Computed values

At the MS2 level, TiNb3CN3 [P3m1] (-3.6% uniaxial strain along [11-20], other dimensions held) shows a mean density of states in a window of roughly ±0.2 eV centred on EF of 0.387 states/eV per atom. At the vdW-DF2 level, Pt₄CuZn₃ [#139] shows a mean density of states in a window of roughly ±0.2 eV centred on EF of 0.259 states/eV per atom.